DFT results

Task: estimate the r²SCAN+D3(BJ) result for the neutral point defect Rh_V in Rh₆VZr in No. 123 (32-atom cell, μ_i = μ_i(pure element)).
Answer: formation energy 2.24 eV

Q: What does DFT (r2SCAN) give for the neutral point defect Srᵢ in Bi₂InSr in No. 123 (32-atom cell, μ_i = μ_i(pure element))?
A: The formation energy is -0.91 eV.